Simulation summary

At the rev-vdW-DF2 level, the band of the bend of OH bonded to Si (mixed with the Si-O stretch of OH bonded to Si; motion of the slab's own bonds; the lower in wavenumber of 2 such; one mode per cell) at the reacting site after the step O-H* + Hf(MeCp)2Me(OMe) → O-Hf(MeCp)Me(OMe)* + MeCpH on OH-terminated α-cristobalite SiO2(101) with 4.9 single Si-OH groups per nm² (1.6 nm² cell) (remark: not checked against measurements; the product may have lower forms) shows an infrared intensity (per cell, field normal to the surface) of 5.6 km/mol.